Simulation summary

| formula | method | remark | hop-over (roll-over) step-descent rate per path at 25 °C [s⁻¹] | hop-over (roll-over) step-descent rate per path at 100 °C [s⁻¹] | hop-over (roll-over) step-descent rate per path at 250 °C [s⁻¹] | hop-over (roll-over) step-descent rate per path at 400 °C [s⁻¹] |
|---|---|---|---|---|---|---|
| a single Zr adatom at a B step (with a triangular microfacet) of Hf(0001) | transition-state theory on r2SCAN+rVV10 with PBEsol's prefactor | this method missed its lab check on barriers; the slab's magnetism may be an artefact | 1.2e-12 | 7.8e-08 | 0.024 | 26 |